Computed values

According to hybrid DFT (HSE06), CsZn2PS (I4mm) has a computed Eg^dir of 2.64 eV. According to hybrid DFT (HSE06), half-Heusler LuPtSb (F-43m) has a computed Eg^dir of 0.53 eV. According to hybrid DFT (HSE06), BaMgZnN2 (P-3m1) has a computed Eg^dir of 2.06 eV. At the hybrid DFT (HSE06) level, Be4Br3F5 (P1) shows a computed Eg^dir of 6.66 eV, a crystal density of 2.79 g/cc and an energy relative to competing phases of 39 meV atom⁻¹. At the hybrid DFT (HSE06) level, Os4GeSi3 (R3) shows a computed Eg^dir of 1.14 eV. At the hybrid DFT (HSE06) level, Li4SrBi2 (R-3m) shows a computed Eg^dir of 1.26 eV. At the DFT (r2SCAN) level, ScCoH6 (C2/m) shows a computed Eg^dir of 1.98 eV. At the r2SCAN+U level, RbCo2F6 (F-43m) shows a computed Eg^dir of 1.92 eV. At the r2SCAN+U level, MgMoO3 (Cc) shows a computed Eg^dir of 1.13 eV. At the hybrid DFT (HSE06) level, tricalcium aluminate (Ca3Al2O6) (I4/mmm) shows a computed Eg^dir of 4.40 eV. At the hybrid DFT (HSE06) level, silver hexathiohypodiphosphate (Ag2PS3) (P-1) shows a computed Eg^dir of 2.98 eV. According to hybrid DFT (HSE06), Cs5AgTe2Se (Cccm) has a computed Eg^dir of 2.32 eV. According to hybrid DFT (HSE06), ZrNbI5 (P-1) has a computed Eg^dir of 1.60 eV. At the hybrid DFT (HSE06) level, double perovskite Cs2AgAuCl6 (I4/mmm) shows a computed Eg^dir of 1.84 eV, a crystal density of 4.09 g/cc and an energy relative to competing phases of -5 meV atom⁻¹. According to hybrid DFT (HSE06), BaSrSnS4 (Ama2) has a computed Eg^dir of 3.52 eV. At the HSEsol level, Cs2Rb2ZnP2 (R-3m) shows a computed Eg^dir of 1.64 eV, a crystal density of 3.39 g/cc and an energy relative to competing phases of 0 meV atom⁻¹.